compound, symmetry, system, theory, remark, top zone-centre optical mode [cm-1]
Ba2In2O5, P4/mmm, -, DFT (PBEsol), without LO-TO splitting, 701
intermetallic Nb₃Ru, Fm3̄m, under an applied pressure of 5 GPa, AM05, without LO-TO splitting, 248
Zr2TiNbGe2, P-4m2, -, DFT (PBEsol), without LO-TO splitting, 321
lead tungsten fluoride PbWF₆, P312, -, r2SCAN meta-GGA, "doubtful: differences from other cells or methods may come from unequal k-meshes, smearings or other settings; without LO-TO splitting", 565
molybdenum vanadium nitride MoV₂N, C2/m, -, PET-OMat-S (machine-learned potential), without LO-TO splitting, 693
intermetallic Au₄In₇Pd, P4̄3m, -, HSE06 hybrid DFT, without LO-TO splitting, 156
rubidium lutetium telluride RbLuTe₂, R3̄m, -, PET-OMAD-S+D3(BJ) (machine-learned potential), without LO-TO splitting, 140
magnesium lutetium oxide MgLu₂O₄, Fd3̄m, -, PET-OMat-S+D3(BJ) (machine-learned potential), without LO-TO splitting, 580
ZrTiSe4, P2/m, -1% uniaxial strain along [010], r2SCAN+D3(BJ), without LO-TO splitting, 291
magnesium lanthanum silicide Mg₄LaSi₃, P4/mmm, -, PET-MAD-S 1.6 (machine-learned potential), without LO-TO splitting, 397
ordered AgIn₀.₅Ga₀.₅O₂, P3̄m1, -, DFT (PBEsol), without LO-TO splitting, 660
Zr₂PbGeS₆Se₂, Cm, "(100) biaxial strain, ε = -0.5%", rVV10, without LO-TO splitting, 492
potassium mercury selenide K₂HgSe, Fm3̄m, -, SevenNet-0 (machine-learned potential), without LO-TO splitting, 111
KLaS₂ (potassium lanthanum sulfide), P6₃/mmc, -, r2SCAN meta-GGA, without LO-TO splitting, 274
BaPd2Ag4, I4/mmm, -, SOGGA, without LO-TO splitting, 197
BAl₃Sb₄, R3m, -, DFT (PBEsol), without LO-TO splitting, 543
intermetallic YScCu₂, Fm3̄m, -, PET-OMat-S (machine-learned potential), without LO-TO splitting, 193
mercury zinc telluride Hg₂ZnTe₃, Imm2, -, DFT (PBEsol), without LO-TO splitting, 175
Sr₂InO₃F, P4/nmm, -, HISS, without LO-TO splitting, 675
Ca₄BiTe₂Br, I4/mmm, under an applied pressure of 2 GPa, MACE-MPA-0 (machine-learned potential), without LO-TO splitting, 186
intermetallic Mg₃Ru, P6₃/mmc, -, HSE06 hybrid DFT, without LO-TO splitting, 369
CaClI, P3m1, -, DFT-LDA, without LO-TO splitting, 224
SnZrCl6, R-3, -, r2SCAN meta-GGA, without LO-TO splitting, 324
In₂Al₅As₄Bi₃, R3m, uniaxially strained by +0.8% along [11̄00], DFT (PBEsol), without LO-TO splitting, 349
ordered In₀.₁₂₅Ga₀.₃₇₅Al₀.₅Sb, R3m, -, DFT (PBEsol), without LO-TO splitting, 323
ordered SnW₀.₅Mo₀.₅Se₄, P3m1, -, rVV10, without LO-TO splitting, 297
stannite Cu₂HgGeTe₄, -, -, DFT (PBEsol), without LO-TO splitting, 220
intermetallic AgInSn₂, P4/mmm, +2.25% [100]/[001] shear strain, r2SCAN meta-GGA, without LO-TO splitting, 103
intermetallic Ti₂MoAu, P4/mmm, -, HSE06 hybrid DFT, without LO-TO splitting, 321
intermetallic RuNi₃Al₄, P4/mmm, -, MACE-MPA-0 (machine-learned potential), without LO-TO splitting, 363
ordered Mg₀.₅Zn₀.₅Se₀.₂₅Te₀.₇₅, Cm, -, r2SCAN meta-GGA, without LO-TO splitting, 294
Al₇As₅Sb₂, R3m, -, DFT (PBEsol), without LO-TO splitting, 376